Computed values

ordered Na0.5Li0.5GeCl3 in R3; r2SCAN+rVV10; conduction-band effective mass parallel to the ab plane 1.4 m₀; electron effective mass along c 1.1 m₀
Pd2GeO6 in C2/m; r2SCAN+rVV10; effective electron mass at 30° to the [101] direction 0.69 m₀; effective electron mass in the b direction 1.3 m₀; effective electron mass at 11° to the [10−1] direction 1.6 m₀